Calculations on a free-standing (100) film of 6 cation layers cut from polar orthorhombic (Pca21) HfO2 (polar axis c, 1×2 cell, bare, doped with 2 Lu for Hf and 1 O vacancy per 51 Å² cell, dopants in the second cation layer) with one-shot HSE06 on r2SCAN+rVV10 orbitals and geometries (remark: not checked against measurements) yield a solution energy (taking up bixbyite Lu2O3 and giving off monoclinic HfO2) of 0.471 eV per Lu.
Calculations on a freestanding (001)-oriented Hf₀.₅Zr₀.₅O₂ thin film 6 cation layers thick, cut from the ferroelectric orthorhombic Pca2_1 phase (polar axis c, Hf and Zr in alternate planes, 1×2 cell, with 2 × (OH⁻ added on the positive face and H⁺ added on the negative face), doped with 2 Lu for Hf and 1 O vacancy per 53 Å² cell, dopants in the middle layers) with LDA on r2SCAN+rVV10 geometries (remark: not checked against measurements; includes a rearrangement of a face) yield a solution energy (taking up bixbyite Lu2O3 and giving off monoclinic HfO2) of -0.056 eV per Lu.